Computed values

With RPBE, we obtain for a single titanium adatom at a close-packed step of V(110) (remark: the same calculation in r2SCAN+rVV10 missed its lab check on metal adatoms; the program warned about an electronic state) an adsorption energy at the step foot, relative to the free atom (negative = bound) of -5.060 eV.

With GGA-PBEsol, we obtain for a single Mg adatom at an A step (with a square microfacet) of Pt(111) (remark: the same calculation in r2SCAN+rVV10 missed its lab check on metal adatoms) an adsorption energy at the step foot, relative to the free atom (negative = bound) of -4.161 eV.